DFT results

formula  system  theory  remark  coverage-induced change in adsorption energy from the clean surface (positive if weaker) [eV]
H2(ads) on (CH3)3CN-precovered Mo(110) with a (CH3)3CN areal density of 2.9 × 10^14 cm⁻²  supercell area of 1.75 nm²  optB88-vdW//rev-vdW-DF2  the same calculation in rev-vdW-DF2 missed its lab check on clean surfaces; an adsorbed state may be short-lived; it may split as it lands; the clean surface's cell may differ in width  0.02
(CH3)2NNH2 adsorbed on Ru(0001) precovered with 1.9 (EtCp) per nm²  1.59 nm² cell  RPBE//rev-vdW-DF2  the same calculation in rev-vdW-DF2 missed its lab check on clean surfaces; the clean surface's cell may differ in width  0.81